Calculated properties

* low-density amorphous structure of InGaZnO4 at 5.24 grams per cubic centimetre, O atom (bonded to 2 Ga and 1 Zn at 1.86 to 1.96 Å), non-defective cell, melt-quench realization 8: LAK on r²SCAN geometries (remark: such values missed their lab check; a learned potential made the glass) NQCC C_Q for ¹⁷O 4.57 MHz